DFT results

Calculations on CdSn₄Se₅ (space group I4/mmm, #139) with DFT-r2SCAN yield a formation energy of -0.4 eV/atom.
Calculations on RbBaP (space group F4̄3m, #216) with DFT-PBEsol yield a formation energy of -0.6 eV/atom.
Calculations on SiSn (space group P3m1, #156) (under biaxial strain of -0.75% in the (0001) plane) with DFT-r2SCAN yield an a of 4.216 Å, a unit cell dimension c of 34.88 Å, a mass density of 4.538 g/cm3, a mean nearest-neighbor separation of 2.590 Å, a minimum first-shell coordination distance d_min of Si of 2.589 Å and a maximum distance from Si to its first-shell neighbors of 2.616 Å.
With DFT-r2SCAN, we obtain for TlCuO (space group P2₁/m, #11) (remark: doubtful) a formation energy of -0.5 eV/atom.
Calculations on Pd₄Ag₂Au (space group Immm, #71) with DFT-HSE06 yield a volume per atom of 16 Å3/atom.
Calculations on Hg₂Zn₅Se₇ (space group I4̄m2, #119) with HSE12s+SOC yield a volume per atom of 25 Å3/atom.
Calculations on Cr₃RuAl₄ (space group P4/mmm, #123) with DFT-r2SCAN yield a R(589 nm) of 47.71 %, a 589 nm refractive index of 3.454, an optical constant k at λ = 589 nm of 2.566, a 193 nm refractive index of 2.359 and an optical constant k at λ = 193 nm of 1.888.
With PET-OMat-S (machine-learned potential), we obtain for Sc2HfIn (space group P4/mmm) a c44 of 66.66 GPa, a Poisson's ratio (Voigt–Reuss–Hill average) of 0.258, a polycrystalline longitudinal sound velocity of 4.259 km/s, a polycrystalline shear wave velocity of 2.433 km/s and a Debye temperature from elastic constants of 283.2 K.